HSE06 hybrid DFT predicts that N on O's site in amorphous In-Zn oxide (In:Zn = 1:1) (at an O site originally bonded to Zn at 1.95 Å, In at 2.07 Å, Zn at 2.08 Å, In at 2.14 Å, Fermi level at the conduction band minimum, against ½N2 and ½O2) (remark: a learned potential made the glass; not checked against measurements, and a related check on crystals missed; one site in one model) has an energy required to form the defect in charge state +1 of 5.89 eV and an energy required to form the defect in charge state -1 of 4.01 eV. rev-vdW-DF2 gives H loss from Ti(CH$_{3}$)* to give Ti(CH$_{2}$)* and H* on the Si-terminated (210) facet of TiSi (axis convention b < c < a) a r(C···H) of the scissile bond in the transition structure of 1.79 angstrom, a magnitude of the TS imaginary frequency with the slab atoms held fixed of 730 cm-1, a Bader charge on the adsorbate in the transition state (net) of -0.02 e and a ZPVE correction to the forward barrier height of -0.17 eV. collision theory for hard spheres 5 Å across predicts that the homogeneous gas reaction in which RhCl(PF₃) oxidatively adds HCl to afford RhHCl₂(PF₃) (remark: not checked against measurements; no saddle was found, and the real rate may be far lower; needs a change of spin, so may be far slower; may be far slower at low pressure) has an upper bound on log10(k$_{∞}$/cm³ molecule⁻¹ s⁻¹) on the singlet surface at 100 °C of -9.4, an upper bound on log10(k$_{∞}$/cm³ molecule⁻¹ s⁻¹) on the singlet surface at 200 °C of -9.4, an upper bound on log10(k$_{∞}$/cm³ molecule⁻¹ s⁻¹) on the singlet surface at 300 °C of -9.3 and an upper bound on log10(k$_{∞}$/cm³ molecule⁻¹ s⁻¹) on the singlet surface at 400 °C of -9.3. r2SCAN+rVV10//rev-vdW-DF2 gives the reaction CHC(O)CH2O* → CH2C(CH)O* + O* on Cu(111) (remark: the same calculation in rev-vdW-DF2 missed its lab check) a forward barrier E$_{a}$,fwd, referenced to the adsorbed reactant of 1.15 eV. CCSD(T)//ωB97X-D3(BJ) predicts that the gas-phase dissociation SiBr2I2 → SiBrI2 + Br (remark: not checked against measurements) has a bond cleavage energy at 0 K of 3.60 eV. r2SCAN+rVV10 gives hydroxylated monoclinic ZrO2(-111), with 4.5 bridging OH per nm², after replacing 3.0 OH per nm² by F (1.33 nm² cell) an average Bader charge, before surface modification, on surface Zr atoms that receive 1 added F of 2.68 e, a post-modification mean Bader charge of surface Zr bound to 1 added F of 2.70 e, an average backbond length to O before the modification for surface Zr bound to 1 of the added F (intact backbonds only) of 2.172 angstrom and an average length of the unbroken Zr–O back bonds after surface modification, for surface Zr atoms with 1 added F attached of 2.171 angstrom. transition-state theory on rev-vdW-DF2//r2SCAN+rVV10 predicts that tetrakis(ethylmethylamido)hafnium adsorbed on a full inhibitor layer of aniline (bound by aniline + OH* → C6H6N* + H2O; 4.2 per nm²), less one molecule per cell, on a-HfO$_{2}$ with a surface OH coverage of 6.7 per nm² (1.19 nm² supercell) (remark: not checked against measurements; crowded by its periodic images; one patch of a glass that a learned potential made; with estimated vibrations) has a log10 of the molecular desorption rate constant in s⁻¹ at 150 °C of 12.3. HSE06 on r2SCAN geometries predicts that an O atom (neighbours Ga at 1.85 Å (which has 4 O), In at 2.09 Å (4 O), In at 2.11 Å (3 O); 3.23 Å from the defect) at an O vacancy holding one H (charge -1; as H on metal; the missing O was bonded to 3 In; nearest metals In at 2.1 Å, In at 2.1 Å, In at 3.1 Å, In at 3.6 Å and Ga at 3.7 Å) in non-crystalline In–Ga–Zn oxide with [In]:[Ga]:[Zn] = 10:1:1 (remark: such values missed their lab check; a learned potential made the glass; it may ionize in a larger cell; metals trap two of the electrons, and in HSE06 such forms are almost never as stable as charge +1; includes a lasting rearrangement of the glass) has an oxygen-17 quadrupolar coupling C_Q of 6.49 MHz and a quadrupole asymmetry parameter η of 0.59. one-shot HSE06 on r2SCAN+rVV10 orbitals and geometries gives a freestanding Hf$_{0.5}$Zr$_{0.5}$O$_{2}$ membrane with (110) faces and 8 cation layers, derived from the monoclinic P21/c polymorph (Hf planes alternating with Zr planes, H$_{2}$O coverage: 4 per 38 Å² cell on each face) (remark: not checked against measurements; some molecules are loosely bound and turn easily; sensitive to the arrangement of H; the k-mesh can miss a band edge) an ionization energy (IE) on the side with the higher vacuum energy of 7.56 eV, a depth of the valence band maximum below the lower of the two surface vacuum levels of 7.44 eV, an E$_{vac}$ − E$_{CBM}$ at the surface with the higher vacuum level of 1.86 eV, an electron affinity E$_{ea}$ of the termination with the lower vacuum energy of 1.74 eV and a computed VBM–CBM gap (counting any surface states) of 5.7 eV. B2GP-PLYP-D3(BJ)//ωB97X-D3(BJ) predicts that the gas-phase dissociative ionization e⁻ + AlMe2(hfac) → AlMe2 + hfac⁺ (rearranged) + 2 e⁻ (hfac: hexafluoroacetylacetonato) (remark: not checked against measurements) has a thermodynamic threshold (T = 0 K) of 16.11 eV. r2SCAN-D4//ωB97X-D3(BJ) gives the gas-phase ion-pair formation e⁻ + CH2=C=O → CO⁺ + CH2⁻ + e⁻ (parent molecule: ketene) (remark: not checked against measurements) a thermodynamic threshold (T = 0 K) of 16.80 eV. a collision-limit estimate on PBE0-D3(BJ) gives the gas-phase reaction GaH2(nPr) → GaH2 + nPr (remark: not checked against measurements) an upper-limit estimate of log10(k$_{∞}$ / s⁻¹) at T = 200 °C of -13.2, an upper-limit estimate of log10(k$_{∞}$ / s⁻¹) at T = 300 °C of -7.7 and an upper-limit estimate of log10(k$_{∞}$ / s⁻¹) at T = 400 °C of -3.8. ωB97M-V//r2SCAN+rVV10 with a CCSD(T) cluster correction gives the reaction Ge2H6(g) + H* → GeH3* + GeH4(g) (exchange with a surface group; the molecule's Ge atom gives one of its own H atoms to the leaving group, and takes the surface's) at a surface Si atom on hydrogen-terminated Si(001)-2×1 surface with one carbon atom just beneath the reaction site (2.36 nm² surface cell) (remark: not checked against measurements) an activation barrier relative to the adsorbed state of 1.78 eV, an apparent activation energy (TS relative to the separated reactants) of 1.31 eV, a ΔE‡_rev (adsorbed products) of 1.68 eV and an overall kinetic barrier for reaction and desorption (largest cumulative climb between any state and a later one) of 1.78 eV. ωB97M-V//ωB97X-D3(BJ) predicts that the gas-phase dissociative ionization e⁻ + SF3 → SF2 + F⁺ + 2 e⁻ (remark: not checked against measurements) has a thermodynamic threshold (T = 0 K) of 19.88 eV. rev-vdW-DF2 predicts that adsorbed H$_{2}$ on clean NiAl(110) (molecularly adsorbed at 1.08 per nm²) has a shortest interfacial H-Ni bond, adsorbate H to substrate Ni of 1.65 angstrom. DFT (PBEsol) predicts that tetragonal (P42/nmc) ZrO$_{2}$ doped with Ge on 6.25% of the cation sites, plus uncompensated vacancies on 1.56% of the O sites (zero stress, one Zr$_{30}$Ge$_{2}$O$_{63}$ special quasirandom structure (SQS)) (remark: not checked against measurements) has an ε$_{∞}$ (mean) of 5.60. r2SCAN with spin–orbit coupling + Boltzmann transport with a constant relaxation time predicts that strontium disilicide in #212 (cell and coordinates from the r²SCAN meta-GGA) (remark: the same calculation in r2SCAN missed its lab check on Hall coefficients for a constant mean free path; its Fermi surface is small, so slight doping could change this greatly; it has a gap, or nearly one, in some functional, so may be no metal) has an ordinary Hall effect (OHE) coefficient at 295 K (weak field, negative for electrons) of 543 ×10⁻¹⁰ m³/C. r2SCAN+rVV10 predicts that Pca2₁ HfO$_{2}$ with Gd on 6.25% and Ta on 6.25% of the cation sites (stress-free, one Hf$_{28}$Gd$_{2}$Ta$_{2}$O$_{64}$ SQS, most favourable unconstrained ferroelectric reversal path identified in a cell of 32 f.u.) (remark: not checked against measurements) has a switching barrier E$_{b}$ of 54.8 meV per formula unit. ωB97X-D3(BJ) gives gaseous Hf(NCO)4⁺ (doublet, cation of: tetrakis(isocyanato)hafnium) a Hf Hirshfeld charge of 1.07 e, a least positive Hirshfeld charge on one isocyanato ligand of -0.13 e, a most positive Hirshfeld charge on one isocyanato ligand of 0.10 e, a Hirshfeld atomic spin population of hafnium of -0.02, a lowest Hirshfeld spin population on one isocyanato ligand of 0.00 and a highest Hirshfeld spin population on one isocyanato ligand of 0.51. r2SCAN ΔSCF on r2SCAN+rVV10 geometries predicts that an N atom (in C8H19HfN2; bonded to 2 C and Hf; accepting an H bond from O) of the adsorbed product of the step O-Hf(NEt2)3* → O-Hf(NEt2)(NEtCHMe)* + HNEt2 (earlier: Hf(NEt2)4 binds at O-H and loses NEt2 as HNEt2) on α-cristobalite SiO$_{2}$(101) surface with 4.9 single silanol groups per nm² (adsorbed at an areal density of 0.61/nm²) (remark: not checked against measurements; the product may have lower forms) has a core-level N 1s binding-energy shift (relative to N bonded to 2 C and Hf in gaseous Hf(NEt2)4) of 0.49 eV, an initial-state part of the N 1s shift (relative to N bonded to 2 C and Hf in gaseous Hf(NEt2)4) of 0.89 eV and a final-state (screening) part of the N 1s shift (relative to N bonded to 2 C and Hf in gaseous Hf(NEt2)4) of -0.40 eV. DFT-LDA gives wurtzite AlN alloyed with Li and Si at 12.5% and 25% of the cation sites, respectively (zero stress, one Al$_{30}$Si$_{12}$Li$_{6}$N$_{48}$ special quasirandom structure (SQS)) (remark: the same calculation in r2SCAN+rVV10 missed its lab check) an ε∞ (E ⊥ c) of 4.54 and an ε$_{∞}$,∥ of 4.76. r2SCAN+rVV10 on rescaled r2SCAN geometries gives B$_{\mathrm{i}}$ in titanium trialuminide in #139 (in 1 bar B$_{2}$H$_{6}$ + 1 bar H$_{2}$, provided no compound precipitates) (remark: not checked against measurements) a log10 of the boron solubility (atoms per host atom) at 100 °C of -5.2. r2SCAN+rVV10//rev-vdW-DF2 gives the reaction HCN* → CN* + H* on Ru(0001) (remark: the same calculation in rev-vdW-DF2 missed its lab check) a forward barrier E$_{a}$,fwd, referenced to the adsorbed reactant of 0.71 eV and a transition-state level on the energy profile, with the gas-phase reactant as zero of -1.60 eV. LC-ωPBE-D3(BJ)/SMD//B3LYP-D4 predicts that the cleavage of the Si–O bond by aqueous NH$_{2}$O⁻ in the Si(OSiH$_{3}$)$_{2}$F-OSiH$_{3}$ cluster model of SiO$_{2}$ (3 added explicit waters, c(etchant) = 1 mol/L, associative path instead of the lowest path located) (remark: this method missed its lab check) has a ΔG‡ at 25 °C (maximum rise in G from the reactants or any prior minimum) of 56.9 kJ/mol. HSE06 on r2SCAN geometries predicts that a Zn atom (with a share of the trapped electrons; neighbours O at 1.96, 1.96 and 2.05 Å; nearest metal In at 2.74 Å; 2.91 Å from the defect) at interstitial H (charge -1; as a hydroxyl; nearest metals Zn at 2.3 Å, Ga at 2.5 Å, Zn at 2.6 Å, In at 2.8 Å and Zn at 2.9 Å) in non-crystalline In–Ga–Zn oxide with [In]:[Ga]:[Zn] = 4:2:3 (remark: such values missed their lab check; a learned potential made the glass; it may ionize in a larger cell; metals trap two of the electrons, and in HSE06 such forms are almost never as stable as charge +1; includes a lasting rearrangement of the glass) has a ⁶⁷Zn quadrupolar coupling constant C_Q of -14.2 MHz and a quadrupole asymmetry parameter η of 0.36. DFT (PBEsol) predicts that perovskite SrTiO3 with 3 Sn for Ti in 8 formula units (one quasi-random cell, stress-free, space group P1, pseudocubic axes a ≤ b ≤ c, single domain at 0 K and fixed strain) (remark: the same calculation in r2SCAN+rVV10 missed its lab check; functionals disagree on how polar it is; seems to include a switch that may be irreversible; the cell is polar, so this may be a frozen ferroelectric's response; omits the quantum motion that keeps real SrTiO3 non-polar) has a secant permittivity along b between ±1 MV/cm of 153, a polarisation response to a 1 MV/cm field along b, in the less polarisable sense of 5.42 μC cm⁻², an energy stored per unit volume in a 1 MV/cm field along the stiffer of the ±b directions of 2.44 J/cm³, an induced polarisation along the b axis at 1 MV/cm (softer polarity) of 21.46 μC cm⁻² and an ESD at 1 MV/cm along b (softer bias polarity) of 3.81 J/cm³. r2SCAN+rVV10 with HSE06 band edges predicts that Ru$_{\mathrm{In}}$ in zinc-blende indium monophosphide (remark: a charge may not be stable) has a lowest stable charge state of -1 e. scalar-relativistic LDA predicts that an isolated pair of neutral Re and Pb atoms (lowest electronic state found, head-on collision, by centre-of-mass energy) (remark: not checked against measurements) has a classical turning point at 300 eV of 1.034 angstrom, a classical turning point at 1000 eV of 0.787 angstrom and a classical turning point at 3000 eV of 0.594 angstrom. r2SCAN+rVV10 predicts that the reaction [C4H9O3P]H* + Hf(NMe2)4 → [C4H9O3P]Hf(NMe2)3* + HNMe2 (Hf(NMe2)4 = tetrakis(dimethylamido)hafnium) at a full inhibitor layer of butylphosphonic acid (bound by BuPO3H2 + OH* → PC4H10O3* + H2O; 4.7 per nm²) on a-Ta$_{2}$O$_{5}$ with a surface OH coverage of 4.7 per nm² (1.27 nm² supercell) (remark: not checked against measurements; an unconfirmed saddle; one patch of a glass that a learned potential made; the slab has a lower form) has an apparent barrier (transition state vs. separated reactants) of 0.22 eV and an activation energy from the adsorbed state of 0.95 eV. r2SCAN with semicore states predicts that an In atom (bonded to 5 O at 2.03 to 2.30 Å) in amorphous In-Ga-Zn oxide (In:Ga:Zn = 3:1:1) (defect-free, quenched sample 4) (remark: such values missed their lab check, which had only other elements; a learned potential made the glass) has a ¹¹⁵In quadrupolar coupling constant C_Q of -216 MHz. LC-ωPBE-D3(BJ)/SMD//B3LYP-D4 with no outer waters and a literature proton hydration energy predicts that the solution-phase equilibrium [WO(OH)₄(H₂O)]⁻ ⇄ [WO(OH)₅]²⁻ + H⁺ (solvent: water) (remark: the same calculation in ωB97M-V/SMD missed its lab check; the method's mean absolute error on like measurements is 4.1 log units) has an acid dissociation constant (pKa) at 25 °C of 18.2. DFT-LDA gives scandium-doped wurtzite GaN (50% of cation sites) ((0001) film, -3% epitaxial strain, one Ga$_{24}$Sc$_{24}$N$_{48}$ SQS supercell) (remark: not checked against measurements) an ε$_{⊥}$(0) relative to c at fixed strain of 11.10 and a c-axis static dielectric constant, strain-clamped of 13.35.